Computed values

Ti2CoCu3Al2 [Pn-3m, #224] by PBE => formation energy -0.4 eV per atom
Ho2O2Se [P-3m1, #164] by PBE => formation energy -3.1 eV per atom
rhombohedral K2Sn2O3 [R-3m, #166] by r2SCAN => formation energy -1.6 eV per atom
K2Cu3InS4 [P42/mcm] by PBE => formation energy -0.6 eV per atom